Simulation summary

wurtzite indium(III) nitride, substitutional phosphorus on the nitrogen site, neutral / DFT-PBEsol / distance from P to In (the 3 nearest In): 2.41 Å / distance from P to In (the 4th nearest In): 2.44 Å
bixbyite indium(III) oxide, substitutional phosphorus on the oxygen site, charge +1, P relaxed off the site / DFT-PBEsol / distance from P to In (the 4th nearest In among the neighbors of P and of its starting site): 3.27 Å / stretching force constant between P and In (the 4th nearest In among the neighbors of P and of its starting site): 0.3 eV/Å²